DFT results

| compound | symmetry | case | functional | remark | donor level below the CBM (HSE06) [eV] | HSE06 depth of the defect's deepest level from the nearer band edge [eV] |
|---|---|---|---|---|---|---|
| SrIn2O4 | Pnma | Cl on O's site | a hydrogen-like model (on r2SCAN's band mass) | a hydrogen-like estimate | 0.02 | 0.02 |